DFT results

Calculations on rhombohedral MnCoSn₂O₆ [R3, no. 146] (+3% biaxial strain in the (0001) plane, other dimensions held) with rigid-ion Morse (force field) (remark: not the ground state) yield an energy difference ΔE with respect to the unstrained lattice of 23.68 meV atom⁻¹ and an avg. in-plane stress (+ = tension) of 10.25 GPa. With rigid-ion Morse (force field), we obtain for MgZn2O3 [R3] (+2.4% biaxial strain in the (0001) plane, other dimensions held) an energy difference ΔE with respect to the unstrained lattice of 12.98 meV atom⁻¹ and an avg. in-plane stress (+ = tension) of 6.944 GPa. Calculations on orthorhombic Au₃Cu₃Sn₂ [Amm2, no. 38] (-4.5% uniaxial strain along [010], other dimensions held) with DFT-r2SCAN (remark: doubtful) yield an energy difference ΔE with respect to the unstrained lattice of 14.13 meV atom⁻¹. Calculations on BaSrZrTiO6 [F-43m] (-2% biaxial strain in the (001) plane) with MACE-MPA-0 (machine-learned potential) yield an energy difference ΔE with respect to the unstrained lattice of 11.82 meV atom⁻¹ and an avg. in-plane stress (+ = tension) of -7.169 GPa. Calculations on orthorhombic Hf₃TiO₈ [C222, no. 21] (+1% biaxial strain in the (001) plane) with MACE-MPA-0+D3(BJ) (machine-learned potential) yield an energy difference ΔE with respect to the unstrained lattice of 1.652 meV atom⁻¹ and an avg. in-plane stress (+ = tension) of 1.955 GPa. With CHGNet 0.3.0+D3(BJ) (machine-learned potential), we obtain for CdMg2ZnTe4 [P-42m] (+2% uniaxial strain along [100]) an energy difference ΔE with respect to the unstrained lattice of 0.269 meV atom⁻¹ and a uniaxial stress (tension positive) of 0.135 GPa. Calculations on monoclinic Ag₃In₃SnSb [Pm, no. 6] (+2.4% biaxial strain in the (010) plane, other dimensions held) with PET-OMAD-S (machine-learned potential) yield an energy difference ΔE with respect to the unstrained lattice of 9.029 meV atom⁻¹ and an avg. in-plane stress (+ = tension) of 2.458 GPa. With DFT-PBEsol, we obtain for β-trigermanium tetranitride [P6₃/m, no. 176] (+3% biaxial strain in the (0001) plane, other dimensions held) an energy difference ΔE with respect to the unstrained lattice of 29.59 meV atom⁻¹ and an avg. in-plane stress (+ = tension) of 12.01 GPa. Calculations on orthorhombic FeCoPtNi [Pmm2, no. 25] (+1.6% uniaxial strain along [010], other dimensions held) with DFT-PBEsol (remark: doubtful) yield an energy difference ΔE with respect to the unstrained lattice of 2.381 meV atom⁻¹. With Stillinger-Weber (force field), we obtain for a sheet of MoSe2 (+2.4% uniaxial strain in its plane, at right angles to a shortest lattice vector) an energy difference ΔE with respect to the unstrained lattice of 5.738 meV atom⁻¹ and an in-plane uniaxial stress (+ tensile, − compressive) of 2.400 N/m. With DFT-PBE, we obtain for CsLaNb2O7 [P4/mmm] (+2% uniaxial strain along [100], other dimensions held) an energy difference ΔE with respect to the unstrained lattice of 3.878 meV atom⁻¹ and a uniaxial stress (tension positive) of 4.107 GPa. With PBEsol+D3(BJ), we obtain for trigonal Al₂PAs [P3m1, no. 156] (+3.6% biaxial strain in the (0001) plane) an energy difference ΔE with respect to the unstrained lattice of 29.16 meV atom⁻¹ and an avg. in-plane stress (+ = tension) of 5.861 GPa. Calculations on InAlN2 [P3m1] (+1% uniaxial strain along [0001]) with PET-OMat-S (machine-learned potential) yield an energy difference ΔE with respect to the unstrained lattice of 1.176 meV atom⁻¹ and a uniaxial stress (tension positive) of 2.821 GPa. With PET-OMat-S (machine-learned potential), we obtain for tetragonal LaYAl₂O₆ [I4̄2m, no. 121] (-3% biaxial strain in the (001) plane) an energy difference ΔE with respect to the unstrained lattice of 21.21 meV atom⁻¹ and an avg. in-plane stress (+ = tension) of -11.17 GPa. With PET-OMat-S+D3(BJ) (machine-learned potential), we obtain for trigonal CdZnS₂ [P3m1, no. 156] (+2.4% biaxial strain in the (0001) plane) an energy difference ΔE with respect to the unstrained lattice of 8.273 meV atom⁻¹ and an avg. in-plane stress (+ = tension) of 2.432 GPa. Calculations on monoclinic CoNiGeSi [P2₁, no. 4] (+1.2% uniaxial strain along [010]) with PET-OMAD-S (machine-learned potential) yield an energy difference ΔE with respect to the unstrained lattice of 0.818 meV atom⁻¹ and a uniaxial stress (tension positive) of 1.893 GPa.